Crystal, Symmetry, Theory, Remark, Result
Ta2WB6, #166, DFT (r2SCAN), -, "density ρ 12.49 g/cm3; average nearest-neighbor distance 1.955 Å; unit-cell parameter a 5.291 Å; c-axis lattice parameter 10.04 Å; ⟨dNN⟩ (Ta site, 12-fold coordination) 2.435 Å"
Mn3NiAs, #115, DFT (PBEsol), doubtful, "density ρ 6.143 g/cm3; average nearest-neighbor distance 2.354 Å; unit-cell parameter a 3.826 Å; c-axis lattice parameter 5.511 Å; ⟨dNN⟩ (Ni site, 8-fold coordination) 2.539 Å"
Ga4AlN3Sb2, #160, DFT (r2SCAN), -, "density ρ 5.851 g/cm3; average nearest-neighbor distance 2.188 Å; unit-cell parameter a 3.146 Å; c-axis lattice parameter 58.73 Å; ⟨dNN⟩ (N site, 4-fold coordination) 1.932 Å"
Mg2Cd2Zn2SeS5, P1, DFT (r2SCAN), -, density ρ 3.877 g/cm3; average nearest-neighbor distance 2.401 Å; unit-cell parameter a 6.952 Å; unit-cell parameter b 6.958 Å; c-axis lattice parameter 6.977 Å; Se–neighbour distance averaged over the 4 closest atoms 2.530 Å
BeMg3Te3S, #8, DFT (r2SCAN), -, density ρ 3.698 g/cm3; average nearest-neighbor distance 2.468 Å; unit-cell parameter a 14.32 Å; unit-cell parameter b 4.251 Å; c-axis lattice parameter 7.439 Å; interaxial angle β in the conventional cell 99.79 degrees
ordered Hf0.5Zr0.5PtS4, #12, r²SCAN+D3(BJ), -, density ρ 6.161 g/cm3; average nearest-neighbor distance 2.464 Å; unit-cell parameter a 22.99 Å; unit-cell parameter b 3.590 Å; c-axis lattice parameter 6.216 Å; interaxial angle β in the conventional cell 105.7 degrees
LaNi4In, F-43m, DFT (r2SCAN), -, "density ρ 8.922 g/cm3; average nearest-neighbor distance 2.643 Å; unit-cell parameter a 7.138 Å; ⟨dNN⟩ (Ni site, 6-fold coordination) 2.524 Å"
Ba2CdO3, #71, DFT (r2SCAN), -, "density ρ 6.588 g/cm3; average nearest-neighbor distance 2.506 Å; unit-cell parameter a 3.662 Å; unit-cell parameter b 5.371 Å; c-axis lattice parameter 11.15 Å; ⟨dNN⟩ (Ba site, 6-fold coordination) 2.704 Å"